When an isolated pair of neutral Ca and Zn atoms (lowest electronic state found, the interaction energy over the bare nuclei's repulsion) is calculated with scalar-relativistic r2SCAN (remark: not checked against measurements), the φ(r = 1.1 Å) is 0.00727, the φ(r = 1.2 Å) is 0.00529, the φ(r = 1.3 Å) is 0.00388, the φ(r = 1.4 Å) is 0.00290, the φ(r = 1.5 Å) is 0.00221 and the φ(r = 1.6 Å) is 0.00172.
We ran transition-state theory on optB88-vdW//r2SCAN+rVV10 on the reaction [C4H9S]* + MoOF4 → F* + [C4H9S]MoOF3* at a full inhibitor layer of butanethiol (bound by BuSH → C4H9S* + ½ H2; 5.6 per nm²) on bare (100) face of TiN (1.78 nm² slab cell, gas phase at 10 Pa) (remark: not checked against measurements; from a constrained structure, not a true saddle; its electronic state is in doubt; the adsorbed precursor is ionized, so this holds only at about one per cell; the reference layer relaxed to a lower form; the top may be a constrained point on the way into the layer; with estimated vibrations) and found that its Arrhenius activation energy of the surface reaction starting from the adsorbed state at 400 °C is 1.39 eV, its log10 of the rate constant from the adsorbed state in s⁻¹ at 400 °C is 1.8 and its log₁₀ of the forward reaction rate per surface site (s⁻¹) at 400 °C, back reaction ignored is -5.5.
We ran r2SCAN+rVV10 on planar-constrained hexagonal h-ZnO with 16.7% of the cations replaced by Mg (epitaxially strained to the (0001) plane of the wurtzite phase at +1% biaxial strain, single Zn40Mg8O48 SQS) and found that its average Bader charge per Zn atom is 1.30 e, its average Bader charge per Mg atom is 1.74 e and its average Bader charge per O atom is -1.37 e.
When F⁻ formation from gaseous SnFBr by electron-induced ion-pair dissociation, leaving SnBr⁺ is calculated with CCSD(T)//ωB97X-D3(BJ) (remark: not checked against measurements), the thermochemical threshold at 0 K is 8.81 eV.
We ran r2SCAN with HSE06 band edges + a polaron self-interaction correction on B on Ge's site in rutile GeO2 [P42/mnm] (remark: such peaks were too low in GaN; this method missed its lab check on levels) and found that its emission peak energy for radiative electron capture in charge state 0 is 1.26 eV.
When a Si atom (bonded to 4 O at 1.60 to 1.64 Å; 7.6 Å into the amorphous SiO2 from the interface) in a stack of monolayer MoS2 capped with amorphous SiO2 is calculated with HSE06 ΔSCF on HSE06+D3(BJ) geometries (remark: atoms' shifts narrowly missed their lab check; one small model of the interface; the frozen core made Si's shifts 12% too large in test molecules), the Si 2p core-level shift with respect to the mean binding energy in the a-SiO2 interior is 0.04 eV.
When the gas-phase reaction Mo(CO)5(SMe2) → Mo(CO)4(SMe2) + CO is calculated with a collision-limit estimate on ωB97M(2)//PBE0-D3(BJ) (remark: not checked against measurements), the common logarithm of an upper bound on the high-pressure-limit rate constant in s⁻¹ at 200 °C is 1.0, the common logarithm of an upper bound on the high-pressure-limit rate constant in s⁻¹ at 300 °C is 4.0 and the common logarithm of an upper bound on the high-pressure-limit rate constant in s⁻¹ at 400 °C is 6.0.
When tetragonal (P42/nmc) ZrO2 with Be on 6.25% of the cation sites and compensating vacancies on 3.12% of the O sites (stress-free, one quasi-random Zr30Be2O62 cell) is calculated with r2SCAN+rVV10, the V per cation is 33.23 Å^3.